Crystal, Symmetry, System, Method, Remark, Result
HfO2, Pca21, "N_O–V_O, charge 0, spin 1/2, on the O site with 3 Hf at a mean 2.10 Å and the O site with 4 Hf at a mean 2.18 Å, about C1 symmetry, nucleus: O with 3 Hf at 2.06 to 2.15 Å, 2.1 Å from the atom with the most spin", r²SCAN on HSE06 geometries, the electron may be partly the host's own, quadrupole coupling eQVzz/h of ¹⁷O 1.07 MHz; net spin on the atom (in its Voronoi cell) 0.046 electrons
ZnGaInO4, P2/m, "O_i defect, cation-ordered structure, total magnetic moment 1 μB for q = -1 and 0 μB for q = -2", HSE06, "one charge is never the lowest (negative U); such barriers missed their lab check, and real ones can be far lower", classical capture barrier from the configuration-coordinate curves (electron capture at charge -1) 0.14 eV; Marcus capture barrier (electron capture at charge -1) 0.09 eV
SiH2(NEt2)2 adsorbed on amorphous SiO2 with 4.1 OH per nm², -, molecularly adsorbed at 0.69 per nm², r²SCAN+rVV10, "one small patch, and a learned potential made the glass; the surface is metastable, as it has a lower form", net Bader charge on the adsorbate 0.12 e; vacuum level shift on adsorption -0.28 eV
"the aqueous conversion of [MoF(OH)3(H2O)2] (distorted octahedral, triplet) to [MoOF(OH)(H2O)2] (square pyramidal, singlet)", -, balanced by liquid water, r²SCAN-D4/SMD//B3LYP-D4 with no outer waters, not checked against measurements, standard Gibbs energy change at 25 °C 53.4 kJ/mol
Rh, Fm-3m, "in shear on (111) along [-1-12], other stresses relaxed", r2SCAN, -, "shortest Rh-Rh distance (among the unstrained crystal's neighbours, at the highest stress) 2.53 Å; longest Rh-Rh distance (among the unstrained crystal's neighbours, at the highest stress) 2.91 Å"
CH3CH2CH3 on the (111) surface of molybdenum, -, -, detailed balance with unit sticking on r²SCAN+rVV10//rev-vdW-DF2, the same calculation in rev-vdW-DF2 missed its lab check on binding energies, log10 of the desorption rate constant in s⁻¹ (200 °C) 10.3; log10 of the desorption rate constant in s⁻¹ (300 °C) 11.1; log10 of the desorption rate constant in s⁻¹ (400 °C) 11.6
gas-phase dissociative electron attachment e⁻ + FeCpCl(CO) → FeCl(CO) + Cp⁻, -, -, B2GP-PLYP-D3(BJ)//ωB97X-D3(BJ), not checked against measurements; a ground state's spin is unsure; spin-contaminated, thermochemical threshold energy at 0 K 0.94 eV
BH adsorbed on Cu(111), -, -, rev-vdW-DF2, -, shortest bond from adsorbate B to surface Cu 2.02 Å; B-H bond length within the adsorbate 1.20 Å
bare TiN(100) slab, -, "reaction Zr(NMe2)4 → C8H23N4Zr* + H* (by C-H scission, on the surface's metal atoms; Zr(NMe2)4 = tetrakis(dimethylamido)zirconium) at a full inhibitor layer of aniline (bound by aniline → C6H6N* + ½ H2; 4.5 per nm²), in-plane cell area 1.78 nm²", rev-vdW-DF2//r²SCAN+rVV10, not checked against measurements, reaction energy (from the separated reactants to the adsorbed products) 1.86 eV
"antipolar orthorhombic (Pbca) Hf0.5Zr0.5O2 with Al on 3.12% of the cation sites, Ga on 3.12% of the cation sites and compensating vacancies on 1.56% of the O sites", -, "stress-free, one quasi-random Hf15Zr15AlGaO63 cell", LDA, not checked against measurements, energy relative to the polar Pca21 phase -5.4 meV per formula unit
Al3Ta, I4/mmm, "Al-Ta divacancy, D022 structure", PBEsol, the same calculation in r2SCAN missed its lab check on diffusion in compounds; a lower path may exist, "migration barrier (in the basal plane) 2.37 eV; activation energy of diffusion, formation plus migration (in the basal plane, stoichiometric crystal at 300 °C) 5.16 eV; migration barrier (along c) 3.43 eV; activation energy of diffusion, formation plus migration (along c, stoichiometric crystal at 300 °C) 6.22 eV; migration barrier counted from the lowest metastable state on its path (along c) 3.19 eV"
surface reaction cyclo[C(CH2CH3)(SiI)CHCHCHCH]* → cyclo[C(CH2CH3)(Si)CHCHCHCH]* + I* over the Si-terminated (111) plane of CoSi2, -, -, r²SCAN+rVV10//rev-vdW-DF2, not checked against measurements, reaction energy (each species adsorbed separately) -0.52 eV